DFT results

Crystal, Space group, Method, me* [m_0]
ZnPb₄SSe₄, "I4/m, #87", GGA-PBEsol, 0.23